First-principles data

We ran HSE06 on r2SCAN geometries on an O vacancy holding one H (charge 0; as H on metal; the missing O was bonded to 2 In, 1 Ga and 1 Zn; nearest metals Ga at 1.8 Å, Zn at 1.8 Å, In at 2.3 Å, In at 3.5 Å and In at 3.6 Å) in amorphous InGaZnO$_{4}$ generated with a cooling rate of 270 K/ps (remark: not checked against measurements; a learned potential made the glass; this form is never the stable one in HSE06) and found that its square root of the second central moment of the full EPR spectrum due to In, Ga and H hyperfine interactions is 503.4 mT, its overall ESR hyperfine broadening from In, Ga and H nuclei (standard deviation σ, single dominant nucleus excluded) is 31.5 mT and its fractional spin participation ratio in a supercell of approximately 170 atoms is 0.030.